According to WC, Rb2PdCdHgCl8 [Cm, No. 8] (remark: doubtful: the cell and its end members may not have kept one structure) has a formation energy referenced to the C2/m phases of Rb2PdHg2Cl8 and Rb2PdCd2Cl8 of 1.318 meV per atom.